Calculated properties

With GGA-PBEsol, we obtain for intermetallic YGa3Al2 [P-3m1] a lowest ω_opt(Γ) (< 0 if imaginary) of 83.41 1/cm.

With HSE, we obtain for a P dopant on an As site (PAs) in Cs2Al2As2O9 [P-1] (sublattice concentration 1/8) a computed maximum bandgap in the neighbourhood of the Fermi energy of 5.905 eV and a computed HOMO-LUMO gap of 5.905 eV.

With r2SCAN+SOC, we obtain for a (001)-oriented intermetallic Pd4Au surface [Immm] (film 20.8 angstroms in thickness) a WF of 4.91 eV.

With HSE12, we obtain for a (10-10)-oriented surface of lanthanum rhodium arsenide (La2RhAs2) [P63/mmc] (film 11.0 angstroms in thickness) (remark: doubtful: it includes the strain energy of another functional's geometry) a surface energy of 1.27 J m⁻².

Calculations on Ge substituting for Ga (site 1 of 2) in Mg3Ga [R-3m] (1 in 8) with r²SCAN yield a substitution energy E_sub of 0.02 eV.

With MS-B86bl, we obtain for a neutral Au vacancy (VAu) in intermetallic Pt4AuCu [P4/mmm] (24-atom host supercell) an electronic DOS in a window of about ±0.4 eV centered on the Fermi energy of 1.152 states/eV per atom.

With HSE, we obtain for a Cd dopant on a Si site (CdSi) in strontium metasilicate [Pm-3m] (sublattice concentration 1/8) (remark: doubtful) a computed maximum bandgap in the neighbourhood of the Fermi energy of 2.070 eV.

Calculations on a P dopant on a C site (PC) in Mg2Ti4CN [P-3m1] (sublattice concentration 1/4) with AM05 (remark: doubtful: it includes the strain energy of another functional's geometry) yield a substitution energy E_sub of 0.54 eV.

With GGA-PBEsol, we obtain for a (010)-oriented surface of iridium tin telluride (IrSnTe4) [C2/m] (film 6.1 angstroms in thickness) a surface energy of 0.67 J m⁻².

Calculations on intermetallic Sr2PdAg3Ga4 [P-4m2] with r²SCAN yield a mass per unit volume of 6.873 g/cm³, a ⟨d_NN⟩ of 2.766 angstrom and a mean nearest-neighbour (NN) distance of strontium for a coordination number of 18 of 3.530 angstrom.

Calculations on a (110)-oriented intermetallic Y3ScAl4 surface [P4/mmm] (film 9.9 angstroms in thickness) with GGA-PBEsol yield a surface energy of 1.24 J m⁻².

Calculations on Mn substituting for Ti in Ti2In [I4/mmm] (1 in 18) with GGA-PBEsol yield a substitution energy E_sub of 0.44 eV.

Calculations on intermetallic RuCo2Ni [R3m] with GGA-PBEsol yield a compression modulus of 253 GPa.

With GGA-PBEsol, we obtain for Li substituting for Al in NiAs-type AlAs [P63/mmc] (1 in 18) a substitution energy E_sub of 0.02 eV.

With r²SCAN, we obtain for a neutral Cu vacancy (VCu) in zirconium niobium copper silicide (ZrNbCu2Si4) [P4mm] (32-atom host supercell) an average displacement of first-nearest-neighbor atoms away from the defect site of -0.054 angstrom and a largest displacement of a host atom of 0.137 angstrom.

With HSE, we obtain for La6BiSe5 [C2/m] an electronic DOS in a window of about ±0.4 eV centered on the Fermi energy of 0.449 states/eV per atom.

Calculations on a (110)-oriented intermetallic MnRhNiGa surface [F-43m] (film 8.3 angstroms in thickness) with GGA-PBEsol yield a magnetic moment per atom of 1.06 μB per atom.

With rVV10, we obtain for a Pb dopant on a Ga site (PbGa) (site 5 of 7) in Ga7AlTe4Se4 [P3m1] (sublattice concentration 1/21) a substitution energy E_sub of 1.42 eV.

With r²SCAN, we obtain for a S dopant on an O site (SO) (site 4 of 4) in yttrium scandium niobium oxide (YScNb2O8) [C2] (sublattice concentration 1/16) an a of 7.103 angstrom, a lattice parameter b of 10.97 angstrom, a lattice parameter c of 5.117 angstrom, an average distance from the dopant atom to the nearest neighboring atom of 2.349 angstrom and a volumetric strain based on volume per atom of 5.178 %.

Calculations on the (100) surface of Ba4Sr3Ca2 [C2/m] (9.0 Å film) with vdW-DF3-opt2 yield an electronic DOS in a window of about ±0.2 eV centered on the Fermi energy of 2.329 states/eV per atom.

With r²SCAN, we obtain for Al substituting for Ni (site 1 of 5) in Fe3Ni5 [R3m] (20% Al) an electronic DOS in a window of about ±0.4 eV centered on the Fermi energy of 0.886 states/eV per atom, a spin polarization near the Fermi level of -63.94 %, a total spin magnetic moment of the cell of 10.38 Bohr magnetons and a largest on-site spin moment of 2.782 Bohr magnetons.

With HSE, we obtain for a freestanding sheet of Ge2SeTe [R3m] (1 layer thick) (remark: doubtful) an electron affinity (EA) of 3.17 eV.

With GGA-PBEsol, we obtain for In substituting for Al (site 2 of 3) in RuCo2Ni3Al6 [P2/m] (8.33% In) (remark: doubtful) a total spin magnetic moment of the cell of 1.433 Bohr magnetons.

Calculations on a (100)-oriented surface of indium gallium phosphide (In3Ga2P5) [C2] (film 13.5 angstroms in thickness) with PET-OMat-S+D3(BJ) (machine-learned potential) yield a surface energy of 1.20 J m⁻².